DFT (PBEsol) gives a neutral V-on-Ru antisite in TaVMoRu (P4mm) (32-atom cell) a density of states within about 0.4 eV of the Fermi level of 0.616 states/eV per atom.
DFT (r2SCAN) gives a gallium substitutional on aluminum (GaAl) in AlSi2O6 (C222) (substituted fraction x = 1/4) a density of states within about 0.4 eV of the Fermi level of 0.619 states/eV per atom.
hybrid DFT (HSE06) predicts that Sn4Cd2Te3S3 (Amm2) has a density of states within about 0.4 eV of the Fermi level of 0.091 states/eV per atom.
r2SCAN+SOC predicts that Hf2TiNbSi8 (Pm) has a density of states within about 0.4 eV of the Fermi level of 0.338 states/eV per atom.
optB88-vdW gives orthorhombic platinum monosilicide a density of states within about 0.4 eV of the Fermi level of 0.247 states/eV per atom.
vdW-DF-cx gives a neutral Ag vacancy in Ru6IrAg (P4/mmm) (32-atom cell) a density of states within about 0.4 eV of the Fermi level of 1.278 states/eV per atom.
DFT (PBEsol) gives HfPd9Sn2 (P4/mmm) a density of states within about 0.4 eV of the Fermi level of 0.264 states/eV per atom.
HISS gives Cl substituting for O (next to 2 Bi and 2 In) in In2BiO5 (C2/c) (1 in 20) (remark: doubtful: the average over energy may be far from the value at the Fermi level itself, and can even change the other way) a density of states within about 0.4 eV of the Fermi level of 0.068 states/eV per atom.
hybrid DFT (HSE06) predicts that a lithium substitutional on gold (LiAu) in L12 AuCu3 (substituted fraction x = 1/8) has a density of states within about 0.4 eV of the Fermi level of 0.221 states/eV per atom.
hybrid DFT (HSE06) predicts that MgTaOs2 (P4/mmm) has a density of states within about 0.4 eV of the Fermi level of 0.513 states/eV per atom, a shear modulus (Hill average) of 109.3 GPa, a Young's modulus (Hill average) of 280.6 GPa, a Poisson's ratio (Hill average) of 0.283, a longitudinal speed of sound in a polycrystal of 4.775 km/s and a transverse speed of sound in a polycrystal of 2.627 km/s.
r2SCAN+rVV10 gives CaPd2Sn (P63/mmc) a density of states within about 0.4 eV of the Fermi level of 0.483 states/eV per atom.
DFT (PBEsol) predicts that neutral antisite titanium on the platinum sublattice (TiPt) (next to 6 Ni, 2 Pt and 4 Ti) in Ti2Pt3Ni3 (Pmmm) (simulation box of 32 atoms) has a density of states within about 0.4 eV of the Fermi level of 0.574 states/eV per atom, a spin polarisation near the Fermi level of 1.72 %, a net spin moment of the cell of 1.24 μB and a largest spin moment on one atom of 0.456 μB.
hybrid DFT (HSE06) predicts that a silver substitutional on platinum (AgPt) in PtPd4InGe (P4/mmm) (substituted fraction x = 1/4) has a density of states within about 0.4 eV of the Fermi level of 0.209 states/eV per atom.
r2SCAN+SOC gives Y2Pt5Si2 (P4/mmm) a density of states within about 0.4 eV of the Fermi level of 0.372 states/eV per atom.
DFT (r2SCAN) gives Nb8NiPt3 (C2/m) a density of states within about 0.4 eV of the Fermi level of 0.763 states/eV per atom and an energy of mixing from Nb2Pt and Nb2Ni in the Fmmm structure of -3.368 meV/atom.
vdW-DF2 gives a neutral Ru-on-Sc antisite in ScNbRuRh (F-43m) (32-atom cell) a density of states within about 0.4 eV of the Fermi level of 0.803 states/eV per atom.
r2SCAN+SOC predicts that a neutral hafnium monovacancy (VHf) in Hf2NbPd9 (P4/mmm) (simulation box of 24 atoms) has a density of states within about 0.4 eV of the Fermi level of 0.252 states/eV per atom.
DFT (PBEsol) predicts that VAu15Cu16 (I4/mmm) has a density of states within about 0.4 eV of the Fermi level of 0.371 states/eV per atom, a spin polarisation near the Fermi level of 10.37 % and a largest spin moment on one atom of 2.017 μB.
WC gives a neutral Te vacancy (site 2 of 2) in Y8SiBi3Te4 (R-3m) (32-atom cell) a density of states within about 0.4 eV of the Fermi level of 0.408 states/eV per atom.
DFT (PBEsol) predicts that a neutral Mn vacancy (8-fold site) in Mn4FeGe3 (P-31m) (32-atom cell) has a density of states within about 0.4 eV of the Fermi level of 0.729 states/eV per atom, a spin polarisation near the Fermi level of -27.07 %, a net spin moment of the cell of 46.34 μB and a largest spin moment on one atom of 2.961 μB.
vdW-DF2 predicts that Ta5MoIr6 (Pm) has a density of states within about 0.4 eV of the Fermi level of 0.729 states/eV per atom.
hybrid DFT (HSE06) gives ZrTi5C6 (P-3m1) a density of states within about 0.4 eV of the Fermi level of 0.104 states/eV per atom.
hybrid DFT (HSE06) gives a neutral nitrogen interstitial defect (N_i) in YNi4Zn8 (C2/m) (simulation box of 26 atoms) a density of states within about 0.4 eV of the Fermi level of 0.307 states/eV per atom.
hybrid DFT (HSE06) gives a neutral Sn-on-Pd antisite (site 1 of 3) in Pd5Sn (Cmmm) (36-atom cell) a density of states within about 0.4 eV of the Fermi level of 0.367 states/eV per atom.